Computed values

When an unsupported (112) nanosheet comprising 7 cationic layers of t-HfO2 (P42/nmc) (indexing cell: 3.6 × 3.6 × 5.2 Å, adsorbates: none) is calculated with r2SCAN+rVV10 (remark: not checked against measurements), the interlayer spacing between cation layers 1 and 2 (numbered from the surface, averaged over both faces) is 1.464 Å, the interlayer spacing between cation layers 2 and 3 (numbered from the surface, averaged over both faces) is 2.083 Å and the interlayer spacing between cation layers 3 and 4 (numbered from the surface, averaged over both faces) is 1.757 Å.